Computed values

At the rev-vdW-DF2 level, CH₃CH₂OH* → CH₃CH₂O* + H* on EtCp-precovered Ir(111) (1.9 EtCp/nm²) (1.61 nm² cell) (remark: this method missed its lab check on clean surfaces' barriers; any barrier to entering the layer is left out) shows a transition-state energy relative to the gas-phase reactant of 0.02 eV. At the r2SCAN+rVV10//rev-vdW-DF2 level, the reaction N2H4* → NH2NH* + H* on Mo(321) precovered with 3.6 N(CH3)2 per nm² (1.11 nm² cell) (remark: the same calculation in rev-vdW-DF2 missed its lab check on clean surfaces' barriers; any barrier to entering the layer is left out) shows a transition-state energy relative to the gas-phase reactant of -0.86 eV. According to r2SCAN+rVV10//rev-vdW-DF2, the step Ru(acac)2(CO)₂* → Ru(CH₃C(O)CHC(CH₂)O)(acac)(CO)₂* + H* on an Ru(10-15) slab carrying 4.1 preadsorbed CH₃ per nm² (1.69 nm² cell, acac: acetylacetonate) (remark: the same calculation in rev-vdW-DF2 missed its lab check on clean surfaces' barriers; any barrier to entering the layer is left out) has a transition-state energy relative to the gas-phase reactant of -2.54 eV. At the rev-vdW-DF2 level, the reaction chd* → cyclo[CH₂CHCHCHCHCH]* + H* on Rh(111) precovered with 9.9 F per nm² (1.01 nm² cell, chd: 1,3-cyclohexadiene) (remark: this method missed its lab check on clean surfaces' barriers; any barrier to entering the layer is left out) shows a transition-state energy relative to the gas-phase reactant of -2.53 eV.